Simulation summary

Q: What does r2SCAN give for a Ga atom (bonded to 4 O; to 5 O without the defect; 3.42 Å from the defect) at an O vacancy (charge +2; the missing O was bonded to 2 Ga and 1 Zn; nearest metals Ga at 2.3 Å, Ga at 2.5 Å, Ga at 2.6 Å, Zn at 3.1 Å and Ga at 3.4 Å) in amorphous gallium-zinc oxide (2:1 Ga:Zn) (remark: such values missed their lab check; a learned potential made the glass)?
A: The quadrupole coupling C_Q of ⁷¹Ga is 13.9 MHz and the field-gradient asymmetry η is 0.75.